{"formula": "the reaction cyclo[CH2CH2CH2CH2CHCH]* → cyclo[CH2CH2CH2CHCHCH]* + H* on Al-terminated RuAl(100)", "xc": "harmonic transition-state theory on r2SCAN+rVV10//rev-vdW-DF2", "remark": "the same calculation in rev-vdW-DF2 missed its lab check on barriers", "log10 k_fwd (s⁻¹) at 200 °C": 5.3, "log10 k_fwd (s⁻¹) at 300 °C": 6.7, "log10 k_fwd (s⁻¹) at 400 °C": 7.7, "lg(k_rev/s⁻¹) at 300 °C, site-normalised, unit coverages": 5.0, "log10 of the probability of reaction per surface impingement from the gas at 300 °C": -4.9}
{"formula": "Ge dangling bond (backed by two Ge and one Si) with added H near the interface of SiO2 on relaxed Si0.25Ge0.75(001)", "case": "distance from interface 2 into the Si₀.₂₅Ge₀.₇₅: 0.5 Å", "xc": "HSE", "remark": "one site in one model", "total spin magnetization in charge state 0 [μ_B]": 0.00}